{"compound": "solid Zr(C6H6NO)2(NMe2)2 (C6H6NO has SMILES Cc1cccc([O-])n1)", "system": "hypothetical P-1 molecular crystal with 2 formula units in the primitive cell, packing taken from the Ti analog", "method": "rev-vdW-DF2", "average Zr-O bond distance [angstrom]": 2.170, "average Zr-N bond distance [angstrom]": 2.224, "shortest C···H contact between neighbouring molecules [angstrom]": 2.52, "shortest O···H contact between neighbouring molecules [angstrom]": 2.35, "nearest H–H distance between neighbouring molecules [angstrom]": 2.28}